Calculated properties

Q: What does TASK give for Al on Zr's site near the interface of amorphous ZrO2 on amorphous Al2O3 (1.3 Å into the amorphous ZrO2 from interface 1, at a site bonded to 7 O) (remark: one site in one model; shallow levels aren't counted)?
A: The stable charge with the Fermi level at the VBM of amorphous ZrO2 is 2 e and the stable charge with the Fermi level at the CBM of amorphous ZrO2 is -1 e.

Q: What does RPBE on rescaled r2SCAN geometries (VASP) give for interstitial fluorine at an intrinsic stacking fault on the (111) plane of Au (gold) in Fm-3m, cubic (ΔE = E(site) − E(most stable bulk site)) (remark: not checked against measurements)?
A: The site energy (0.0 Å from the fault's middle, beside 6 Au) is 0.011 eV.

Task: estimate the DFT (r2SCAN) result for Mo interstitial migration in alpha-quartz germania (path: the lowest for long-range travel along one line, charge +2) (remark: a rival form or path lies close; not checked against measurements).
Answer: migration volume (positive if pressure raises the barrier) -5.0 Å³

Task: estimate the HSE06-D3(BJ)//r2SCAN+rVV10 result for the etch step (*Si)3SiCl + HF(g) → (*Si)2SiClF + *SiH (HF breaking the Si-Si back bond) on H-terminated Si(111) (one H per surface Si atom) (1.15 nm² surface cell) (remark: its k-points omit Γ, so the gap may be too wide).
Answer: calculated gap of the thin slab with its surface states (before the step) 1.85 eV, highest occupied level of the slab (before the step, relative to vacuum) -5.49 eV and lowest unoccupied level of the slab (before the step, relative to vacuum) -3.64 eV

Q: What does CCSD(T)//ωB97X-D3(BJ) give for the gas-phase dissociative ionization e⁻ + V(NMe2)2 → V(NMe2)⁺ + NMe2 + 2 e⁻ (remark: not checked against measurements)?
A: The thermochemical threshold energy at 0 K is 9.62 eV.

Q: What does rev-vdW-DF2 give for the band of the skeletal bend at W bonded to five F and three Ru (mixed with the Ru-F stretch of F bonded to Ru and W; the higher in wavenumber of 2 such; one mode per cell) at the reacting site after the step WF6 → WF5* + F* on bare ruthenium (0001) substrate (cell area 1.0 nm²) (remark: such values missed their lab check in r2SCAN+rVV10; the product may have lower forms)?
A: The harmonic wavenumber is 345 cm-1.

Q: What does G0W0@ωB97X-D3(BJ)//ωB97X-D3(BJ) give for gaseous MoH2F4 (name: tetrafluorodihydridomolybdenum) (remark: not checked against measurements)?
A: The binding energy of occupied level 13 (counted from the highest, with levels of like energy grouped) is 36.9 eV.

Q: What does r2SCAN+rVV10 give for a neutral As atom on N's site in clean (11-20) face of GaN (1.14 nm² surface cell)?
A: The Bader charge of the As atom (in the top atomic layer) is -0.69 e, the Bader charge of the As atom (in the second atomic layer) is -0.96 e, the Bader charge of the As atom (in the third atomic layer) is -1.05 e, the Bader charge of the As atom (in the fourth atomic layer) is -1.01 e and the Bader charge of the As atom (in the fifth atomic layer) is -1.02 e.

Task: estimate the r2SCAN+rVV10 result for the reaction Ga-O + HCl → Ga-Cl + H-O of one molecule with one Ga-O bond in amorphous Ga2O3 (at one 1.85 Å bond picked as typical, with the attacked Ga bonded to 4 O, and the leaving O to 3 Ga at angles of 113° and 130° to the bond, before the molecule comes) (remark: a learned potential made the glass).
Answer: Bader charge of the attacked Ga 1.92 e and Bader charge of the leaving O -1.29 e

Q: What does r2SCAN+rVV10 on rescaled PBEsol geometries give for the solute Ag on the (111) surface of Al in Fm-3m (unreconstructed, with the B step (close-packed, with a triangular microfacet), on the vicinal (332) surface with terraces 13.1 Å wide, one Ag per 8.5 Å of step, relative to Ag in place of a top-layer Al atom in the terrace's middle) (remark: not checked against measurements; sensitive to the k-mesh)?
A: The site energy (in place of a step-edge Al atom) is -0.25 eV, the site energy (in place of a top-layer Al atom at the step's foot) is 0.07 eV, the site energy (attached to the step as an adatom, with the extra Al atom at the bulk's energy) is 0.04 eV and the site energy (as an adatom on the terrace, with the extra Al atom at the bulk's energy) is 0.82 eV.

Q: What does PBEsol on HSE06 geometries give for a substitutional Ni impurity at the Si site in zinc-blende SiGe (an ordered alloy, charge +1, spin 1/2, about C3v symmetry, nucleus: Si with 4 Ge at 2.39 to 2.41 Å, 3.94 Å from the atom with the most spin, mean of 3 alike) (remark: sensitive to the k-mesh; the isotropic part lacks core polarization)?
A: The isotropic ²⁹Si hyperfine coupling a is -19.0 MHz and the axial ²⁹Si hyperfine coupling b (A∥ = a + 2b) is -4.24 MHz.

Q: What does DFT (r2SCAN) give for the S primary knock-on atom (PKA) in WS2 (tungsten disulfide) (2H polytype, bonded to 3 W, 150-atom supercell at 0 K, r2SCAN+rVV10 lattice, recoil along [0.8 -1 0.2 -0.14], 60° off a bond direction, passing 1.4 Å from the S atom 2.8 Å ahead, single trajectory at 14.3 eV recoil) (remark: not checked against measurements)?
A: The energy stored in the relaxed damage is 6.51 eV.

Q: What does DFT (PBEsol) give for the band of the Mo-O stretch of O bonded to Mo and Pt (one mode per cell) at the reacting site after the step MoO2Cl2 → MoO2Cl* + Cl* on bare platinum (111) substrate (cell area 1.1 nm²) (remark: not checked against measurements; the product may have lower forms)?
A: The infrared intensity (per cell, field normal to the surface) is 0.7 km/mol.

Q: What does DFT (LDA) give for anatase TiO2 with 1 Gd for Ti and 1 Ta for Ti in 16 formula units (lowest arrangement found, stress-free, space group P1) (remark: not checked against measurements; 4f levels left out)?
A: The calculated band gap is 2.13 eV.

Task: estimate the HSE06//r2SCAN+rVV10 result for the removal of one surface atom as NH3(g) on GaN (0001) face bearing NH3 on one in four first-layer Ga atoms and NH2 on all the others, once it has adsorbed 7.6 HF/nm² (1.05 nm² surface cell) (remark: not checked against measurements; an upper bound; the polar slab has an unscreened field).
Answer: removal energy (at the easiest site found, with any ligands taken from the surface) 0.23 eV

Task: estimate the DFT (r2SCAN) result for a complex of a substitutional N impurity at the O site and a substitutional S impurity at the O site in ZnO (zinc oxide) (ground-state structure at each charge state q) (remark: its two charges lie on unlike sites or axes; one charge would lose its carrier to a band; not checked against measurements).
Answer: transition level above valence band (+1/0) -0.20 eV, pressure coefficient of the transition level's height above the valence band (+1/0) -15 meV/GPa and pressure coefficient of the transition level's depth below the conduction band (+1/0) 25 meV/GPa

Q: What does rev-vdW-DF2 give for the Mo(C6H6)2(g)/Si2H6(g) process that deposits one formula unit of solid MoSi2 and evolves 2 C6H6(g) and 3 H2(g) (remark: this method missed its lab check, putting depositions too far uphill)?
A: The electronic reaction energy is -3.40 eV, the reaction free energy with each gas at 1 bar (200 °C) is -5.11 eV, the reaction free energy with each gas at 1 bar (300 °C) is -5.44 eV and the reaction free energy with each gas at 1 bar (400 °C) is -5.78 eV.

Q: What does LAK on r2SCAN geometries give for an O atom (bonded to 2 Ga and 1 Zn; 3.65 Å from the defect) at interstitial H (charge +1; as a hydroxyl; nearest metals Ga at 2.4 Å, Zn at 2.4 Å, Zn at 2.5 Å, Zn at 2.9 Å and Zn at 3.0 Å) in a-GaZnO (Ga:Zn = 1:2) (remark: such values missed their lab check; a learned potential made the glass; includes a lasting rearrangement of the glass)?
A: The quadrupole coupling C_Q of ¹⁷O is 4.19 MHz.

Task: estimate the ωB97M-V/SMD//B3LYP-D4 result for the first intermediate for In-As bond breaking with aqueous HF2⁻ as the etching species (InAs represented by the In(OH)2(H2O)-AsH2 cluster) (3 further explicit waters, etchant at 1 mol/L, a path on which the metal first binds the new group; at this point: with the bond whole and a new group other than water on the metal).
Answer: intrinsic atomic orbital charge on the leaving As -0.17 e and In-F Wiberg bond order (new bond) 0.34

Task: estimate the DFT (r2SCAN) result for a complex of a substitutional Ga impurity at the In site and a substitutional N impurity at the O site in c-indium(III) oxide (charge +2, C1 symmetry, local vibrational mode: the highest of 2, mainly a stretch of O-N) (remark: its lab check passed, but had no case like this).
Answer: isotope shift of the harmonic wavenumber (¹⁵N in place of ¹⁴N at the defect's N) -18.1 cm-1 and isotope shift of the harmonic wavenumber (¹⁸O in place of ¹⁶O at an O 1.37 Å from the defect's N) -28.4 cm-1

Q: What does HSE06 on r2SCAN geometries give for an O atom (bonded to 1 In, 1 Ga and 1 Zn; 2.86 Å from the defect) at an O vacancy holding one H (charge +1; as H on metal; the missing O was bonded to 1 In and 2 Ga; nearest metals Ga at 2.0 Å, In at 2.1 Å, Ga at 2.2 Å, Ga at 3.1 Å and In at 3.6 Å) in amorphous multicomponent oxide with In, Ga and Zn cations in a mole ratio of 1:4:1 (remark: such values missed their lab check; a learned potential made the glass)?
A: The quadrupole coupling C_Q of ¹⁷O is 5.21 MHz.

Task: estimate the DFT (r2SCAN) result for a P-site vacancy with H added, near the interface of Al2O3 on InP(001) terminated by In (distance into InP from interface 1: 2.0 Å (upper cation-terminated (001) face of InP, Al2O3 overlayer)) (remark: one site in one model; includes a wider rearrangement of the stack; its depth differs with its charge; not checked against measurements).
Answer: binding energy (positive if bound) relative to a free H atom (charge -1 before and after) 2.40 eV

Task: estimate the B3LYP-D4/C-PCM result for the transition state in the aqueous cleavage of the Si-Cl bond of Si(SiH3)3-Cl (a cluster model of silicon after a halogen's etch) by water (6 further explicit waters, in pure water, direct path with no adduct; at this point: Si-O forms, Si-Cl breaks and H transfer).
Answer: Si-Cl distance (bond to the leaving group) 2.555 Å, magnitude of the imaginary frequency 223 cm-1, Si-O distance (forming bond) 1.922 Å and angle between the forming bond and the bond to the leaving group 179 degrees

Task: estimate the r2SCAN ΔSCF result for a Zn atom (neighbours O at 1.94, 1.98 and 2.01 Å; H at 1.67 Å; nearest metal Zn at 2.79 Å; 1.67 Å from the defect) at an O vacancy holding one H (charge +1; as H on metal; the missing O was bonded to 1 In and 2 Zn; nearest metals Zn at 1.8 Å, In at 2.0 Å, Zn at 2.6 Å, Zn at 3.4 Å and Zn at 3.4 Å) in amorphous multicomponent oxide with In, Ga and Zn cations in a mole ratio of 2:1:3 (remark: not checked against measurements; a learned potential made the glass; without the cell's charged background, about 0.2 eV higher per unit of positive charge).
Answer: core-level Zn 2p binding-energy shift (relative to its element's mean in the defect-free film) 0.51 eV

Task: estimate the B3LYP-D4/C-PCM with no outer waters result for TiF2(OH)2(H2O)2⁻ (aq) (distorted octahedral, S = 1/2).
Answer: bond length from Ti to F 1.915 Å, bond length from Ti to hydroxide 1.979 Å and bond length from Ti to water 2.349 Å

Task: estimate the r2SCAN molecular dynamics result for the recoil ejection of Br from the surface of reconstructed, initially unterminated m-HfO2(001) with 2 Br substituting for each O (0.9 per nm²) (Br bonded to 3 Hf atoms of the slab and 0.69 Å lower than the highest atom, initial velocity along the outward normal, 1.06 nm² supercell, T = 0 K) (remark: not checked against measurements).
Answer: threshold recoil energy 6.06 eV and ratio of the threshold recoil energy to the frozen-atom removal energy 1.10

Task: estimate the hybrid DFT (HSE06) result for a Zr interstitial in monoclinic zirconium dioxide in P2_1/c, monoclinic (net magnetization 1 μB (q = +3), 0 μB (q = +2)) (remark: the host also self-traps holes; such values missed their lab check).
Answer: emission width at 0 K (hole capture at charge +2) 0.47 eV

Q: What does r2SCAN+rVV10 give for a (001) superlattice of perovskite SrZrO3 and BaZrO3 (1 and 1 cation planes in turn, stress-free, space group P21/m) (remark: not checked against measurements; its symmetry isn't settled)?
A: The largest displacement of O from its ideal site is 0.42 Å.

Q: What does DFT (r2SCAN) give for Ti_Al substitutional defect at the coincidence-site interface of NiAl(110) and cubic (3C) SiC(111) with Si termination (substituting on the most open Al site, one solute atom per 1.16 nm², matched at 10:14 surface cells, rotated by 10.9°, SiC strained by 1.4% and -0.6%) (remark: not checked against measurements; an idealized interface, with no sites tried inside the SiC)?
A: The segregation energy from a substitutional site in bulk NiAl (negative if bound) is 0.21 eV.

Task: estimate the hybrid DFT (HSE06) result for Zr on Si's site next to a vacancy of O in α-quartz SiO2 in P3221 (net spin 0 μB at charge +2 and 1 μB at charge +1, in a metastable form at charge +2) (remark: one charge is never the lowest (negative U); such values missed their lab check).
Answer: relaxation energy (charge +2, from the geometry of charge +1) 3.64 eV and relaxation energy (charge +1, from the geometry of charge +2) 1.54 eV

Q: What does ωB97X-D3(BJ) give for the transition state of the gas-phase reaction Hf(CH3)2Cp2 + SiH(NH2)3 → HfH(CH3)2Cp + Si(NH2)3(cyclo[CHCHCHCHCH]) (singlet path; second reactant: a molecular model of a hydride on nitride; surface modeled: silicon nitride) (remark: another of the model's groups binds in the highest saddle, which may lie too low)?
A: The C-Si Mayer bond order (additional bond between the two reactants) is 0.16 and the total Hirshfeld charge on the first reactant's atoms is -0.04 e.

Task: estimate the DFT (r2SCAN) result for a regular Si-O bond near the interface of amorphous Al2O3 on amorphous SiO2 (0.4 Å into the amorphous Al2O3 from interface 1, total charge 0, reaction: Si-O + H2 → Si-H + H-O) (remark: one path at one site in one model; more than one step, with one saddle converged; only H's modes are counted, with one too many at the saddle; not checked against measurements).
Answer: zero-point correction to the forward barrier (with hydrogen) 0.079 eV, zero-point correction to the forward barrier (with deuterium) 0.056 eV, zero-point correction to the reverse barrier (with hydrogen) -0.105 eV, zero-point correction to the reverse barrier (with deuterium) -0.074 eV, zero-point correction to the reaction energy (with hydrogen) 0.184 eV and zero-point correction to the reaction energy (with deuterium) 0.130 eV